Computed values

compound; space group; system; method; remark; result
tetragonal BeCuSe2; I-42d, tetragonal; -1% axial strain in the [110] direction; r2SCAN; -; "density of states within about 0.2 eV of the Fermi level 0.678 states/eV per atom; energy relative to the unstrained cell 0.504 meV/atom; uniaxial stress, positive in tension -0.681 GPa"
SbAlPAs; I41md; -; PET-MAD-S 1.6 (machine-learned potential); -; energy of formation -0.05 eV per atom
C18H12N4; P-1; at 2 GPa; LDA; -; hole mass (harmonic mean over directions) 0.583 m_e
monoclinic La4As2SSe2; C2/m, monoclinic; -; r2SCAN; -; "lattice constant a 16.31 Å; lattice constant b 4.397 Å; lattice constant c 7.451 Å; density 5.697 g/cm³; mean distance to the nearest neighbour 2.955 Å; β of the conventional cell 102.4 °"
cubic InLiCs2Cl6; Fm-3m, cubic; -; TPSS; doubtful; hole mass (harmonic mean over directions) 1.537 m_e
triclinic C14H14N4O6; P-1, triclinic; -1.2% axial strain in the [010] direction; HSE06+D3; -; "longest distance from O to its first shell of neighbours 1.267 Å; mean transverse strain 0.528 %"
GaAl4P5; I-4m2; on the lattice of GaAl4As5; r2SCAN; -; elastic Debye temperature 517.4 K
monoclinic Ti3Se4Te2; C2/m, monoclinic; at the lattice parameters of Hf3Se4Te2; rev-vdW-DF2; -; density of states within about 0.2 eV of the Fermi level 0.492 states/eV per atom
monoclinic Hg5S2Se2Te; C2/m, monoclinic; -; PET-MAD-S 1.6 (machine-learned potential); -; lowest optical phonon at the zone centre (negative if imaginary) -71.92 cm⁻¹
PtNb2Se6; C2/m; at 2 GPa; GFN1-xTB (tight binding); -; density of states within about 0.2 eV of the Fermi level 0.428 states/eV per atom
hexagonal MnTiAs; P-62m, hexagonal; ferromagnetic alignment; PBEsol; -; net moment 0.13 μB per atom
VNbO4; P21/m; +4.5% shear strain between [001] and [100]; HSE06; -; largest spin moment on one atom 1.726 μB
tetragonal Al3Co2Fe; I4/mmm, tetragonal; -; PET-OMat-S (machine-learned potential); -; energy of formation -0.53 eV per atom
hexagonal Hg3S2Se; P6_3mc, hexagonal; +1% (0001) biaxial strain; PBEsol; -; calculated band gap 0.00 eV
cubic Ag15P4S16Cl3; I-43d, cubic; -1.5% (110) biaxial strain; PET-OMAD-S (machine-learned potential); doubtful: the cells may differ in a second way, such as a distortion that only some of them made, so their differences needn't come from the stated change; "energy relative to the unstrained cell 0.420 meV/atom; mean in-plane stress, positive in tension -0.413 GPa"
trigonal Fe2Ba3GeO9; P-3m1, trigonal; at the lattice parameters of Ba3Fe2SnO9; M06-SX; -; largest spin moment on one atom 3.985 μB